Calculated properties

Compound, Symmetry, Case, Functional, Remark, Result
Nb₃Ir₄Ge₄, "Immm, orthorhombic", -, SevenNet-l3i5 (machine-learned potential), without LO-TO splitting, top zone-centre optical mode 295 cm-1
Sc₆GeTe₄S, "C2/m, monoclinic", -, HSE, -, cell volume per atom 23 Å3/atom
Sc2Ni6B, Fm-3m, -, HSE, -, density of electronic states g(E) within roughly 0.2 eV on either side of the Fermi level 0.641 states/eV per atom
Zr₃TiS₈, "R-3m, rhombohedral", pressurized to 1 GPa, HSE06+D3(BJ), -, calculated direct band gap 1.123 eV
LaCo, "P6₃/mmc, hexagonal", "(0001)-plane biaxial strain: +1%, cell clamped out of plane", GGA-PBEsol, -, "density of electronic states g(E) within roughly 0.2 eV on either side of the Fermi level 0.682 states/eV per atom; mean Fermi velocity ⟨vF⟩ 3.755 10⁵ m/s; spin polarization near the Fermi level 6.90 %; largest single-site spin moment (m_max) 0.718 μB; MAE (positive for easy axis) -0.266 meV/atom; volumetric magnetocrystalline anisotropy Kmc (positive for easy axis, negative for easy plane) -1.943 MJ/m³"
YLuN₂, "P-3m1, trigonal", "(0001)-plane biaxial strain: +2.4%, cell clamped out of plane", WC, -, elastic strain energy 20.69 meV/atom; mean in-plane stress (negative in compression) 9.536 GPa
VCoGe, "P6₃mc, hexagonal", -, rMS-RPBEl, -, cell volume per atom 13 Å3/atom
Mg₆TiO₈, "Fm-3m, cubic", -, r²SCAN, without LO-TO splitting, top zone-centre optical mode 671 cm-1